Calculated properties

Q: What does rev-vdW-DF2 give for subsurface interstitial P under the Al/Ni-terminated NiAl(110) surface (1.4 P atoms/nm², most stable site 2.15 to 4.3 Å deep) (remark: a host atom moved far off its site; metastable, as a structure with a displaced host atom lies lower)?
A: The max. host atom displacement is 1.48 angstrom and the energy cost of distorting the host lattice is 3.84 eV.

Q: What does PBEsol give for the band of the bend of SiH bonded to two Ge and Si (one mode per cell) at the reacting site after the step SiH2* → SiH* + H* (bridging neighbouring atoms of two dimers in one row (Ge and Ge)) on Si(001)-2×1 surface with an Ge top layer, clean apart from the reacting site (2.4 nm² per periodic cell) (remark: not checked against measurements; the product may have lower forms; rough, from few k-points)?
A: The IR intensity per cell summed over both in-plane directions is 450 km/mol.

Q: What does rev-vdW-DF2 give for HCHO* → CH2* + O* on Ir(111) precovered with 2.9 CH2CHCH2/nm² (slab cell with a surface area of 1.03 nm²) (remark: not checked against measurements)?
A: The reaction energy relative to isolated adsorbed species, without coadsorbate interactions is -0.24 eV.

Q: What does r²SCAN+rVV10 give for the tetragonal P42/nmc phase of ZrO2 in which cerium replaces 12.5% of the cations and fills consecutive cation planes normal to the polar phase's a axis one at a time (fully relaxed Zr28Ce4O64 supercell) (remark: this method missed its lab check)?
A: The tr(ε^S)/3 (static, relative) is 49.9, the minimum principal value of the static relative permittivity tensor at fixed strain is 20.2, the intermediate principal component of the static permittivity tensor (clamped) is 64.1 and the largest eigenvalue of the static dielectric tensor at fixed strain is 65.5.